Within DFT-r2SCAN, NbNi2Rh in Pmmn is found to have a volume of 12.9 Å³ per atom.

Within DFT-r2SCAN, monoclinic CuBeInS3 in P2_1 is found to have a volume of 18.6 Å³ per atom.